Q: What does r²SCAN, without spin-orbit coupling, at 300 K give for Cs16Ag8LaSc7Br48 in No. 225?
A: The conduction-band density of states effective mass is 12.05 m_0 and the density of states effective mass of holes m_dh is 2.49 m_0.

Task: estimate the r2SCAN meta-GGA result for Pr2Ni3Ge5 (praseodymium nickel germanide) in No. 72.
Answer: G 62 GPa and Young's modulus (Y) 157 GPa

Task: estimate the r2SCAN meta-GGA result for Fe8Al3 intermetallic in No. 166.
Answer: crystal elongation from the Wulff construction 1, flatness of the equilibrium crystal habit 1, weighted surface energy of the Wulff shape 2.199 J m-2, nanoparticle formation energy (size 5 nm) 0.035 eV/atom and sphericity of the Wulff shape 0.96

Q: What does r²SCAN+rVV10 give for the (112) surface of Fe3Al2Ge in C2/m?
A: The surface formation energy is 1.55 J m-2.

Task: estimate the r2SCAN meta-GGA result for the (010) facet of sylvanite (AgAuTe4).
Answer: E_ad (intact H2O, r2SCAN) -0.26 eV

Q: What does HSEsol give for KAgBiCl5 (potassium silver bismuth chloride) in No. 15?
A: The theoretical lowest direct bandgap is 3.50 eV, the theoretical band gap with SOC is 2.71 eV, the ρ_calc is 3.58 g/cm³ and the energy relative to the most stable decomposition products is 19 meV per atom.

Q: What does r²SCAN+rVV10 give for Cu2GaAlSe2S2 in No. 5?
A: The heat of formation is -0.74 eV/atom.

Q: What does r²SCAN, against HSE06's band edges give for interstitial Co in Ag2Ga2Se3S in C2?
A: The E_C − E_D is 0.09 eV and the min(E_T − E_V, E_C − E_T) for the deepest defect level is 0.20 eV.

Q: What does r2SCAN meta-GGA give for a dilute Au impurity in ruthenium monoboride (RuB) in No. 187?
A: The heat of solution of gold on the ruthenium sublattice is 2.66 eV, the E_sol(Au_Ru) at the solubility limit is 2.66 eV and the ΔV per Au-for-Ru substitution is 4.2 Å^3.

Q: What does r2SCAN meta-GGA give for Cu3O2F2 in No. 14?
A: The max. atomic moment is 0.66 Bohr magnetons, the net magnetization is 0.00 T and the FM stabilisation energy against the most favourable competing order is -12 meV per magnetic atom.

Task: estimate the r2SCAN meta-GGA result for Hf15SiO32 in No. 1.
Answer: bulk modulus K 173 GPa

Task: estimate the r2SCAN meta-GGA result for GdNiIn5 intermetallic in No. 123.
Answer: direction-averaged CLTE at room temperature (full QHA with r2SCAN) 18.3 ppm/K and fraction of the positive contribution to thermal expansion canceled by modes with negative Grüneisen parameters at room temperature (r2SCAN) 0.00 %